crystal & system & method & remark & bulk modulus (Voigt–Reuss–Hill average) [GPa] & shear modulus (Voigt–Reuss–Hill average) [GPa] \\
\hline
La,Sc-codoped polar orthorhombic (Pca2_1) ZrO2 with La on 3.12% and Sc on 3.12% of the cation sites and compensating vacancies on 1.56% of the O sites & relaxed lattice parameters and positions (zero stress), one Zr30LaScO63 SQS, no configurational averaging & r2SCAN & not checked against measurements & 195 & 99 \\
layered La-doped Pca2₁ HfO2, La on 12.5% of cation sites filling adjacent cation planes ⊥ b in turn, with compensating vacancies on 3.12% of O sites & unstrained Hf28La4O62 supercell & LDA & not checked against measurements & 214 & 88 \\